First-principles data

Mg2Ir5AlB2 (P4/mbm), neutral Ir vacancy (14-fold site), 40-atom cell
functional: PBEsol
D(E) averaged from about 0.4 eV below to about 0.4 eV above E_F: 0.289 states/eV per atom

Ga2Al4AsSb5 (P3m1), neutral Sb vacancy (site 2 of 5), 36-atom cell, from the pure elements
functional: r2SCAN
defect formation enthalpy ΔH_f: 3.69 eV

LaGa2Al4 (Cmmm), (100)-oriented surface, t_film = 8.5 Å
functional: r2SCAN
D(E) averaged from about 0.2 eV below to about 0.2 eV above E_F: 0.439 states/eV per atom

Mo2CrRuN4 (P3m1), neutral Ru vacancy, 32-atom cell, from the pure elements
functional: LDA
remark: doubtful: it includes the strain energy of another functional's geometry
defect formation enthalpy ΔH_f: -1.59 eV

In2AlSb3 (Cmc2_1), Zn_Al, substituted fraction x = 1/4
functional: PBEsol
D(E) averaged from about 0.4 eV below to about 0.4 eV above E_F: 0.352 states/eV per atom

BeCN2 (I-4m2), (100)-oriented surface, t_film = 14.8 Å
functional: MGGAC
IP: 6.54 eV

ZrMoO4 (Cmmm)
functional: PBEsol
formation energy: -2.57 eV atom⁻¹

RbNaCuP (P2_1/m)
functional: MACE-MPA-0 (machine-learned potential)
bulk elastic modulus: 18 GPa

Rb4AuBr2Cl (P2/m)
functional: LDA
V/N: 35.8 Å³/atom

TaWV2S8 (P-6m2), neutral Vac_S (site 4 of 4), relative to the pure elements, supercell of 36 atoms
functional: r²SCAN+D3(BJ)
remark: doubtful
defect formation enthalpy ΔH_f: 3.72 eV

TlAlPo2 (I4/mcm)
functional: PBEsol
V/N: 31.6 Å³/atom

Sr2OTe (Cmcm), (110)-oriented surface, t_film = 4.1 Å
functional: r²SCAN+D3(BJ)-ATM
IP: 3.98 eV

Cr2Ir (Fd-3m)
functional: r2SCAN
D(E) averaged from about 0.4 eV below to about 0.4 eV above E_F: 0.733 states/eV per atom

Pd2AuCu2, (001) surface slab, thickness ≈ 9 Å, indexed as {110} in the underlying tetragonal cell, Pt substituted for the outermost Pd
functional: r2SCAN
work function φ: 5.16 eV

V4WRu (Cmmm)
functional: r2SCAN
D(E) averaged from about 0.2 eV below to about 0.2 eV above E_F: 0.483 states/eV per atom

PNF2 (Cmc2_1)
functional: PBEsol+D3(BJ)
formation energy: -1.75 eV atom⁻¹

Mn2SnF6 (P-31m), (11-20)-oriented surface, t_film = 11.1 Å
functional: LDA
IP: 5.32 eV

Ge2Te3 (P-31m), isolated sheet, thickness 1 layer
functional: LDA
work function φ: 5.25 eV

Ag2Cu7 (C2/m), (100)-oriented surface, t_film = 10.4 Å
functional: MACE-MPA-0 (machine-learned potential)
surface energy σ: 1.16 J m⁻²

Ti3Sb (I4/mcm), (101) surface, 7.0 Å film
functional: LDA
work function φ: 3.41 eV

CrInSe3 (Cmc2_1)
functional: vdW-DF-cx
largest local spin magnetic moment μ_spin: 3.033 Bohr magnetons

Ba4Na4SeS3F4 (I4mm)
functional: HSE06
formation energy: -2.50 eV atom⁻¹

Ge7S3Se4 (Cm), neutral V_Ge (site 5 of 7), relative to the pure elements, supercell of 42 atoms
functional: MACE-MPA-0 (machine-learned potential)
defect formation enthalpy ΔH_f: -0.36 eV

Y2Sc2CSb2 (I4/mmm), neutral V_C, relative to the pure elements, supercell of 35 atoms
functional: PBEsol
defect formation enthalpy ΔH_f: 1.60 eV